Computed values

## Ta3AlC2 (space group P63/mmc)
Meep, on r2SCAN results
wire-grid extinction ratio at 365 nm: 35.0 dB
wire-grid transmittance at 365 nm: 65 %